DFT results

[HSE06 with spin–orbit coupling] hexagonal antiperovskite Ba3SbN [P6_3/mmc], electrons: absolute Seebeck coefficient S(T = 600 K) at doping level N = 1e+18 cm⁻³ = -547 μV K⁻¹, absolute Seebeck coefficient S(T = 600 K) at doping level N = 1e+19 cm⁻³ = -352 μV K⁻¹, absolute Seebeck coefficient S(T = 600 K) at doping level N = 1e+20 cm⁻³ = -176 μV K⁻¹, absolute Seebeck coefficient S(T = 600 K) at doping level N = 1e+21 cm⁻³ = -87 μV K⁻¹
[r²SCAN with spin–orbit coupling] tetragonal ZrP2S6 [P4_2/m], electrons: absolute Seebeck coefficient S(T = 600 K) at doping level N = 1e+18 cm⁻³ = -576 μV K⁻¹, absolute Seebeck coefficient S(T = 600 K) at doping level N = 1e+19 cm⁻³ = -379 μV K⁻¹, absolute Seebeck coefficient S(T = 600 K) at doping level N = 1e+20 cm⁻³ = -197 μV K⁻¹, absolute Seebeck coefficient S(T = 600 K) at doping level N = 1e+21 cm⁻³ = -78 μV K⁻¹
[HSE06 with spin–orbit coupling] monoclinic Y3BiO3 [C2/m], electrons: absolute Seebeck coefficient S(T = 600 K) at doping level N = 1e+18 cm⁻³ = -69 μV K⁻¹, absolute Seebeck coefficient S(T = 600 K) at doping level N = 1e+19 cm⁻³ = -522 μV K⁻¹, absolute Seebeck coefficient S(T = 600 K) at doping level N = 1e+20 cm⁻³ = -337 μV K⁻¹, absolute Seebeck coefficient S(T = 600 K) at doping level N = 1e+21 cm⁻³ = -136 μV K⁻¹
[HSE06 with spin–orbit coupling] orthorhombic ordered In0.5Al0.5N [Pmc2_1], holes: absolute Seebeck coefficient S(T = 600 K) at doping level N = 1e+18 cm⁻³ = 658 μV K⁻¹, absolute Seebeck coefficient S(T = 600 K) at doping level N = 1e+19 cm⁻³ = 460 μV K⁻¹, absolute Seebeck coefficient S(T = 600 K) at doping level N = 1e+20 cm⁻³ = 267 μV K⁻¹, absolute Seebeck coefficient S(T = 600 K) at doping level N = 1e+21 cm⁻³ = 116 μV K⁻¹